Calculated properties

r2SCAN+rVV10 gives Cl3CuFRb2 (No. 38) an energy above hull of 50 meV/atom, a cohesive energy of 3.39 eV/atom and a density of 3.11 g/cm³.

HSE06 hybrid DFT predicts that CaCl6K4 (No. 167) has a calculated least direct gap of 6.62 eV and a calculated band gap with spin-orbit coupling of 6.58 eV.